compound  case  functional  remark  result
melt-quenched amorphous InGaZnO4 (quench rate 3 K/ps)  H atom (of a hydroxyl; nearest O at 0.972 and 2.03 Å; its O has Zn at 1.97 Å (which has 4 O), Zn at 1.99 Å (5 O)) at interstitial H (charge +1; as a hydroxyl; nearest metals Zn at 2.4 Å, Zn at 2.5 Å, In at 2.7 Å, Ga at 2.7 Å and Zn at 2.8 Å)  LAK on r2SCAN geometries  such values missed their lab check, which had only other elements; a learned potential made the glass; includes a lasting rearrangement of the glass  ²H quadrupole coupling C_Q (eQV_zz/h) 0.273 MHz; quadrupolar asymmetry parameter ηQ 0.08
CHC adsorbed on Mo(110) precovered with 14.3 O per nm²  1.12 nm² cell  rev-vdW-DF2  this method missed its lab check on clean surfaces; the surface itself rearranges; the layer rearranges into a higher form than its reference, and a lower one may exist; the search may have missed a lower arrangement of the layer  formation energy referenced to gas-phase CH4 and H2 5.45 eV; adsorption energy relative to that on the clean surface (positive = destabilized) 4.40 eV